{"formula": "AgAuZn2", "sg": "Fm-3m, No. 225", "xc": "r²SCAN", "remark": "not checked against measurements", "specific Sharvin conductance, (001) plane [×10¹⁵ S/m²]": 0.884, "specific Sharvin conductance, (110) plane [×10¹⁵ S/m²]": 0.864, "specific Sharvin conductance, (111) plane [×10¹⁵ S/m²]": 0.896, "average Sharvin conductance per unit area over all plane orientations [×10¹⁵ S/m²]": 0.880}
{"formula": "ThCr2Si2-type ScCo2Si2", "case": "r2SCAN structure", "xc": "HSE", "specific Sharvin conductance, (001) plane [×10¹⁵ S/m²]": 0.648, "specific Sharvin conductance, (100) plane [×10¹⁵ S/m²]": 0.428, "specific Sharvin conductance, (110) plane [×10¹⁵ S/m²]": 0.412, "specific Sharvin conductance, (101) plane [×10¹⁵ S/m²]": 0.462, "specific Sharvin conductance, (111) plane [×10¹⁵ S/m²]": 0.436}